Calculated properties

Compound & Symmetry & System & Method & Remark & Result \\
\hline
HfO$_2$ & #29 & pair made of a N-for-O substitution and a Si-for-Hf substitution, charge +1, at a 3-fold site of O, C1 symmetry, local vibrational mode: the highest of 3, shared by the defect's N and Si & RPBE at r2SCAN's lattice & its lab check passed, but had no case like this & harmonic vibrational frequency 918 cm-1 \\
clean 2×1-reconstructed Si(001) surface & - & band of the scissor of GeH2 bonded to Ge (mixed with the scissor of GeH2 bonded to two Ge; one mode per cell) at the reacting site after the step Ge2H6(g) → Ge2H5* + H* (at the two atoms of one dimer (bare Ge and bare Ge)), 2.4 nm² supercell & rev-vdW-DF2 & the product may have lower forms & harmonic frequency 803 cm-1 \\
monoclinic ZrO$_2$ & - & pair made of a C-for-O substitution and a Ga-for-Zr substitution, charge +2, at a 3-fold site of O, C1 symmetry, local vibrational mode: the highest of 2 & PBEsol at r2SCAN's lattice & its lab check passed, but had no case like this & harmonic vibrational frequency 1205 cm-1 \\
bare Ir(111) & - & band of the antisymmetric C-H stretch of CH3 bonded to N (the 3rd highest in wavenumber of 3 such; 3 modes per cell) at the reacting site after the step Hf(NMe2)4 → Hf(NMe2)3* + NMe2*, 1.0 nm² cell & GGA-PBEsol & such values missed their lab check in r2SCAN+rVV10; the product may have lower forms & intensity-weighted mean harmonic frequency 2882 cm-1 \\
clean (111) surface of rhodium & - & gain peak (mostly the antisymmetric C-H stretch of CH3 bonded to Si; the lower in wavenumber of 2 such) in the infrared difference spectrum (after less before, reacting groups only, field normal to the surface, 20 cm-1 line width) of the step SiMe3(NMe2) → SiMe3* + NMe2*, 1.0 nm² supercell & r2SCAN+rVV10 & such values missed their lab check in r2SCAN+rVV10; the product may have lower forms & harmonic frequency 3033 cm-1 \\
clean (0001) surface of ruthenium & - & band of the bend of CH bonded to two C and Co (mixed with the skeletal bend at CH bonded to two C and Co; the 6th highest in wavenumber of 6 such; 5 modes per cell) at the reacting site after the step CoCp(CO)2 → Co(C5H5)(CO)* + CO*, 1.0 nm² supercell & rev-vdW-DF2 & such values missed their lab check in r2SCAN+rVV10; the product may have lower forms & intensity-weighted mean harmonic frequency 813 cm-1 \\
hydroxylated alpha-Al$_2$O$_3$ (0001) carrying 15.3 × 10¹⁴ bridging OH/cm² & - & band of the C-C stretch of CH bonded to two C and Hf (mixed with the bend of CH bonded to two C and Hf; C-C stretch of CH3 bonded to C; the highest in wavenumber of 4 such; one mode per cell) at the reacting site after the step O-H* + Hf(MeCp)2Me(OMe) → O-Hf(MeCp)2(OMe)* + CH4, 1.4 nm² supercell & GGA-PBEsol & such values missed their lab check in r2SCAN+rVV10; the product may have lower forms & harmonic frequency 1497 cm-1 \\
clean (111) surface of copper & - & band of the rock of CH3 bonded to Si (the highest in wavenumber of 3 such; 3 modes per cell) at the reacting site after the step SiMe3(NMe2) → SiMe3* + NMe2*, 0.9 nm² supercell & r2SCAN+rVV10 & such values missed their lab check in r2SCAN+rVV10; the product may have lower forms & intensity-weighted mean harmonic frequency 831 cm-1; ν̃_harm with H replaced by ²H 672 cm-1 \\
C & Fd-3m & S on C's site next to interstitial C, charge +2, C1 symmetry, local vibrational mode: the 3rd highest of 3 found about its light atoms, mostly of atoms other than the defect's C & RPBE at r2SCAN's lattice & - & harmonic vibrational frequency 1482 cm-1 \\
α-cristobalite SiO$_2$(101) with a single-silanol density of 4.9 nm⁻² & - & band of the torsion of OH bonded to Hf (mixed with the antisymmetric Zr-Cl stretch of Cl bonded to Zr; one mode per cell) at the reacting site after the step Hf-O-H* + ZrCl4 → Hf-O-ZrCl3* + HCl (earlier: HfCl4 binds at O-H and loses Cl as HCl, then H2O replaces the grafted group's Cl with OH, releasing HCl (three times)), 1.6 nm² supercell & GGA-PBEsol & such values missed their lab check in r2SCAN+rVV10; the product may have lower forms; less sure, as it couples to atoms that were held & harmonic frequency 337 cm-1 \\
clean (110) surface of molybdenum & - & band of the scissor of CH2 bonded to three Mo (one mode per cell) at the reacting site after the step Me* → CH2* + H* (earlier: Me is adsorbed alone), 1.1 nm² supercell & r2SCAN+rVV10 & such values missed their lab check in r2SCAN+rVV10; the product may have lower forms & harmonic frequency 1408 cm-1; ν̃_harm with H replaced by ²H 1020 cm-1 \\
clean (111) surface of aluminum & - & band of the symmetric Ru-Al stretch of Al bonded to eight Al and Ru (mixed with the motion of the slab's own bonds; one mode per cell) at the reacting site after the step RuCp2 → Ru(C5H5)* + C5H5*, 1.1 nm² supercell & r2SCAN+rVV10 & such values missed their lab check in r2SCAN+rVV10; the product may have lower forms; less sure, as it couples to atoms that were held & harmonic frequency 410 cm-1; ν̃_harm with H replaced by ²H 410 cm-1 \\
zinc-blende CdTe & - & F-for-Te substitution, charge -1, C2v symmetry, local vibrational mode: the highest of 2, an asymmetric Cd-F-Cd stretch & HSE06 at r2SCAN's lattice & - & harmonic mode frequency ω (64-site supercell, Brillouin zone sampled at one point) 336 cm-1 \\
wurtzite AlN & #186 & pair made of a Zr-for-Al substitution and interstitial N, charge 0, Cs symmetry, local vibrational mode: the only one & RPBE at r2SCAN's lattice & - & harmonic vibrational frequency 1095 cm-1 \\
amorphous InGaZnO$_4$ with 6.9 OH/nm² & - & band of the bend of OH bonded to Al and In (the higher in wavenumber of 2 such; one mode per cell) at the reacting site after the step O-AlCl2* + H2O → O-AlCl(OH)* + HCl (earlier: AlCl3 monomer binds at O-H and loses Cl as HCl), 1.2 nm² supercell & GGA-PBEsol & such values missed their lab check in r2SCAN+rVV10; one small patch, and a learned potential made the glass; the product may have lower forms & harmonic frequency 1223 cm-1 \\
β-Si3N4(0001) with 6.0 NH2 and 6.0 NH per nm² & - & band of the rock of NH2 bonded to Si (the 3rd highest in wavenumber of 3 such; one mode per cell) at the reacting site after the step N-HfCl(NH2)2* + NH3 → N-Hf(NH2)3* + HCl (earlier: HfCl4 binds at N-H and loses Cl as HCl, then NH3 replaces the grafted group's Cl with NH2, releasing HCl (twice)), 1.5 nm² cell & GGA-PBEsol & such values missed their lab check in r2SCAN+rVV10; the product may have lower forms; less sure, as it couples to atoms that were held & harmonic frequency 854 cm-1 \\
clean (111) surface of platinum & - & band of the symmetric Pt-O stretch of O bonded to three Pt (mixed with the Pt-O stretch of O bonded to Pt and Ru; one mode per cell) at the reacting site after the step RuO4 → RuO3* + O*, 1.1 nm² supercell & GGA-PBEsol & such values missed their lab check in r2SCAN+rVV10; the product may have lower forms & harmonic frequency 455 cm-1 \\
2H-WSe2 & P63/mmc & Cl on Se's site next to interstitial H, 2H polytype, at the measured lattice, charge 0, Cs symmetry, local vibrational mode: the 3rd highest of 3, a bend or wag of H across its bonds to W and Cl & HSE & - & harmonic vibrational frequency 684 cm-1 \\
argutite (GeO$_2$) & - & pair made of a F-for-O substitution and a Si-for-Ge substitution, charge +1, C2v symmetry, local vibrational mode: the highest of 2, mostly of atoms other than the defect's Si and F & r²SCAN & its lab check passed, but had no case like this; may lie within the host's longitudinal optical band & harmonic vibrational frequency 901 cm-1; harmonic frequency with the defect's ²⁸Si replaced by ³⁰Si 899 cm-1; harmonic LVM frequency with one ¹⁶O located 1.70 Å from the defect Si replaced by ¹⁸O 872 cm-1 \\
clean Ge(001)-2×1 & - & band of the scissor of SiH2 bonded to C and Ge (one mode per cell) at the reacting site after the step SiH3CH3(g) → SiH2CH3* + H* (at the two atoms of one dimer (bare Ge and bare Ge)), 2.6 nm² cell & GGA-PBEsol & the product may have lower forms & harmonic frequency 886 cm-1 \\
C-type Y$_2$O$_3$ & - & pair made of a Zr-for-Y substitution and interstitial O, charge -2, C1 symmetry, local vibrational mode: the 2nd highest of 2 & RPBE at r2SCAN's lattice & its lab check passed, but had no case like this; may lie within the host's longitudinal optical band & harmonic vibrational frequency 619 cm-1 \\
clean (110) surface of tungsten & - & band of the symmetric W-C stretch of C bonded to O, Ru and three W (mixed with the Ru-C stretch of C bonded to O, Ru and three W; one mode per cell) at the reacting site after the step Ru(dmbd)(CO)3 → Ru(dmbd)(CO)2* + CO* (dmbd = 2,3-dimethylbutadiene), 1.1 nm² supercell & GGA-PBEsol & such values missed their lab check in r2SCAN+rVV10; the product may have lower forms & harmonic frequency 606 cm-1 \\
hexagonal La$_2$O$_3$ & - & pair made of a Hf-for-La substitution and a H interstitial, charge 0, at a 4-fold site of O, Cs symmetry, local vibrational mode: the 3rd highest of 5 & RPBE at r2SCAN's lattice & - & harmonic mode frequency ω (70-site supercell, Brillouin zone sampled at one point) 786 cm-1 \\
wurtzite GaN & - & pair made of an As-for-N substitution and a B-for-Ga substitution, charge +2, C1 symmetry, local vibrational mode: the 3rd highest of 8, mostly of atoms other than the defect's B & HSE06 at r2SCAN's lattice & may lie within the host's longitudinal optical band & harmonic vibrational frequency 785 cm-1 \\